r²SCAN gives HfTaGaC (P-3m1) an enthalpy of formation of -0.7 eV/atom. HSE06 gives a neutral Sr monovacancy in SrCaNI (P-6m2) (32-atom cell) a computed largest energy gap near the Fermi level of 1.545 eV, a computed gap between the highest occupied and lowest unoccupied levels of 0.034 eV, a M_tot per cell of 2 Bohr magnetons and a largest local spin magnetic moment μ_spin of 0.439 Bohr magnetons. BEEF-vdW predicts that D019 Ni3In(10-10) surface (9.1 Å film) has a WF of 4.6 eV. LDA predicts that a neutral As monovacancy (site 1 of 4) in InGa6P3As4 (P1) (28-atom cell, from the pure elements) (remark: doubtful: it includes the strain energy of another functional's geometry) has a formation enthalpy of 3.5 eV. PET-OMAD-S (machine-learned potential) predicts that the (010) surface of NbV2C (Cmcm) (4.4 Å film) has a surface formation energy of 2.7 J/m². HSE06 predicts that monoclinic wolframite ScNbO4(110) surface (11.0 Å film) has a mean NN distance of 1.891 angstrom, a z_max − z_min of the slab's atomic positions of 9.707 angstrom and a minimum nearest-neighbour distance of 1.829 angstrom. r²SCAN gives a (110)-oriented film of MgAuSb (about 11 Å thick (on the ordered crystal's own axes)) a density of states within about 0.2 eV of the Fermi energy of 0.205 states/eV per atom. LDA gives Pb8Se5S (C2/m) a density of states within about 0.4 eV of the Fermi energy of 0.355 states/eV per atom.